Simulation summary

| formula | case | functional | remark | Fermi contact coupling of 183W at the atom carrying the most spin, charge state +1 [MHz] |
|---|---|---|---|---|
| W_Hf defect near the amorphous HfO$_{2}$/1L WS$_{2}$ interface | 5.7 Å from interface 1 in a-HfO$_{2}$, coordinated by 6 O | HSE06+D3(BJ) | one site in one model; this method missed its lab check | -82.6 |